Task: estimate the r²SCAN+rVV10 result for monoclinic P2S7 in P21/c.
Answer: formation enthalpy -0.17 eV atom⁻¹